[r²SCAN] Sr4Th3UN8 (R-3m): magnetisation = 0.052 T, spin polarisation at Fermi level = 45 %
[r²SCAN] Ag8Pd (I4/mmm, No. 139): absorption of a small sphere in water (400 to 700 nm) = 38 μm²/μm³, absorption of a small sphere in water (700 to 1350 nm) = 1.1 μm²/μm³
[r²SCAN] SrMg2Zn2Sn2 (R-3m), 119Sn Mössbauer spectrum: isomer shift against CaSnO3 or SnO2 (Sn) = 1.98 mm/s, quadrupole splitting (Sn) = 0.44 mm/s, field gradient Vzz (Sn) = -5.28 ×10²¹ V/m², field gradient's asymmetry (Sn) = 0.00
[r²SCAN] Au3AgLa4 (Pmm2, No. 25): elastic constant (C11) = 82.1 GPa, elastic constant (C12) = 52.9 GPa, elastic constant (C13) = 50.1 GPa, elastic constant (C22) = 94.1 GPa, elastic constant (C23) = 57.1 GPa, elastic constant (C33) = 94.6 GPa